Simulation summary

r²SCAN run on Sc4PdPt2 (space group R-3m), (0001) slab, terminated by Sc over Pt finished: electron work function = 2.66 eV
r²SCAN run on Ho3FeB7 (space group Cmcm), (010) slab, terminated by 2 B over 2 Ho finished: electron work function = 3.62 eV
r²SCAN run on La2Ni2Al (space group C2/c), (001) surface, ending in half a plane of Al over La finished: electron work function = 2.92 eV
r²SCAN run on ZrRhSi (space group Pnma), (100) slab, terminated by Zr over Rh finished: electron work function = 2.67 eV